Calculated properties

- ordered Na0.5Li0.5GaTe2 in No. 82: PET-MAD-S 1.6 (machine-learned potential) (remark: doubtful: the cell and its end members may not have kept one structure) energy of mixing from LiGaTe2 and NaGaTe2 in the I-42d structure 15.03 meV/atom